First-principles data

- oxygen vacancy (V_O) close to the interface between amorphous SiO2 and amorphous InGaZnO4, 1.2 Å into the amorphous InGaZnO4 from interface 2, total charge +2, reaction: H in the O vacancy + H on a nearby anion → the vacancy + H2: r²SCAN (remark: one path at one site in one model; the bonds that change differ from those named; may include a change elsewhere in the stack; the reactants have a lower arrangement; only H's modes are counted; not checked against measurements) ZPE correction to the forward barrier (H) -0.081 eV, zero-point energy correction to the forward activation energy, with deuterium -0.057 eV, zero-point energy correction to the reverse barrier for hydrogen -0.005 eV, zero-point energy correction to the reverse barrier for deuterium -0.004 eV, zero-point energy of the products minus that of the reactants, with hydrogen -0.075 eV, reaction-energy shift from zero-point motion for ²H -0.053 eV
- Sn-doped antipolar orthorhombic Pbca ZrO2 with 18.8% of the cation sites occupied by Sn, stress-free, one quasi-random Zr26Sn6O64 cell: PBEsol (remark: not checked against measurements) shortest pseudocubic lattice parameter 5.022 Å, second-longest pseudocubic lattice parameter 5.072 Å, longest pseudocubic lattice parameter 5.240 Å
- the gas-phase dissociation CHBrI⁺ → CHI + Br⁺: ωB97M-V//ωB97X-D3(BJ) (remark: not checked against measurements; a ground state's spin is unsure) dissociation energy at 0 K 6.78 eV
- amorphous Al2O3 with 7.2×10¹⁴ OH/cm², MoO2Cl2 adsorbed on a full inhibitor layer of HCOOH (bound by HCOOH + OH* → CHO2* + H2O; 4.5 per nm²), 1.11 nm² cell, gas at 10 Pa: transition-state theory on r²SCAN+rVV10 (remark: not checked against measurements; one patch of a glass that a learned potential made; the slab has a lower form; with estimated vibrations) log10 of the equilibrium site occupancy (fraction of sites) by the intact molecule at 400 °C, neglecting reactions -6.4
- oxygen vacancy in amorphous indium–zinc oxide (In:Zn atomic ratio 2:1), 168-atom sample no. 8, Fermi level at the conduction band minimum, against ½O2: HSE06 (relaxed in HSE06) (remark: a learned potential made the glass; not checked against measurements; the highest saddle's energy is only estimated; corrected for the glass's own relaxation) E_form,min + E_mig (long-range), charge +2 2.59 eV
- gaseous TiCpCl, name: chloro(cyclopentadienyl)titanium: CCSD(T)//ωB97X-D3(BJ) (remark: not checked against measurements) ionization energy without geometry relaxation 6.89 eV, adiabatic ionization potential 6.77 eV, vertical electron affinity (VEA) 0.49 eV
- W(110) (clean surface), reaction C5H14NSi* + H2O → SiMe3(NMe2) + OH* at a full inhibitor layer of (dimethylamino)trimethylsilane (bound by SiMe3(NMe2) → SiC5H14N* + ½ H2; 2.0 per nm²), 1.48 nm² cell: RPBE//r²SCAN+rVV10 (remark: r2SCAN+rVV10 missed its lab check on layers' densities and losses) transition-state energy relative to the adsorbed state 0.51 eV, ETS − E(separated reactants) 0.87 eV, reaction energy to the adsorbed products, relative to the separated reactants -0.27 eV, reaction energy including product desorption, relative to the separated reactants -1.22 eV, ΔE_rxn (separated reactants → separated products, surface annealed) -1.47 eV, energy required to desorb the gaseous product -0.95 eV
- isolated neutral Mn–Cd diatomic system, lowest electronic state found, spin-unrestricted: scalar-relativistic PBE0 (remark: unlike r2SCAN's) difference between the numbers of majority- and minority-spin electrons at 1.4 Å 5
- Ba-doped SrHfO3 perovskite (4 Ba replacing Sr per 8 f.u.), one quasi-random cell, stress-free, space group Pmm2, pseudocubic axes a ≤ b ≤ c: r²SCAN+rVV10 (remark: this method missed its lab check) soft TO mode frequency for E ∥ a 73 cm-1, frequency of the b-polarised soft phonon 123 cm-1, ω_soft (E ∥ c) 131 cm-1, fractional soft-mode contribution to ε_ion along a 0.11, proportion of the ionic dielectric response along b arising from the soft phonon 0.18, c-axis soft-mode contribution normalized to the c-axis ionic dielectric constant 0.14
- cuprite Cu2O, Sr_Cu, in the growth that favours it most, with chemical potentials relative to the elements of -4.53 eV for Sr and 0 eV for Cu: r²SCAN with HSE06 band edges + a hydrogenic model with r²SCAN's band mass (remark: not converged with the cell's size; not checked against measurements) E_form at the VBM (q = 0) 2.66 eV
- SiCl3N(CH3)2/ScSi(010) (Sc/Si-terminated, axis convention c < a < b): detailed balance with unit sticking on rev-vdW-DF2 (remark: this method missed its lab check on binding energies; some starts fell apart, so it may be short-lived) log10(kd/s⁻¹) for desorption at 200 °C 7.1, log10(kd/s⁻¹) for desorption at 300 °C 8.8, log10(kd/s⁻¹) for desorption at 400 °C 9.9
- zincblende Si0.5Ge0.5, Ag_Si, an ordered alloy, in its lowest form at each charge: r²SCAN (remark: the spin is unsure; not checked against measurements) relaxation volume in charge state -1 with the Fermi level at the valence band maximum 6.8 Å^3, relaxation volume (charge state -1, electron reservoir at the CBM) 9.6 Å^3, minimum dE_f/dε over defect orientations for biaxial tensile strain in the (001) plane, q = -1, EF at the VBM -82 meV/%, biaxial strain coefficient of the defect formation energy ((001) plane, tensile positive), highest value over all orientations, charge state -1, Fermi energy at the valence-band edge -28 meV/%, strain derivative of the defect formation energy for uniaxial stress along [110] (tensile strain positive), charge state -1, EF at the VBM, minimum over defect orientations -50 meV/%, formation energy change per unit tensile strain under [110] uniaxial stress, highest value over orientations, q = -1, EF at the valence band maximum -14 meV/%